Calculated properties

When Rh solute atom at an Cu lattice site, coherent TB on (111), in copper (Cu) [#225] is calculated with PBEsol on r2SCAN geometries (remark: not checked against measurements), the segregation energy at the site closest to the fault plane (negative = bound) is 0.013 eV and the ΔE_seg (most favorable site near the fault, negative = segregation favored) is -0.008 eV.
We ran r2SCAN+rVV10 on rescaled rev-vdW-DF2 geometries on the IrSi(011) slab with one As atom substituted at the Ir site 0.8 Å below its Si-terminated surface (As relaxes to an off-site position, axes chosen so that b < a < c) (remark: the same calculation in rev-vdW-DF2 missed its lab check on pure metals; metastable, as the impurity lies lower away from the site; reference state: a whole plane shifted sideways, so it may depend on the slab's size) and found that its segregation energy E_seg with respect to the same type of site at a depth of 3.5 Å (negative if this site is favoured) is -1.46 eV.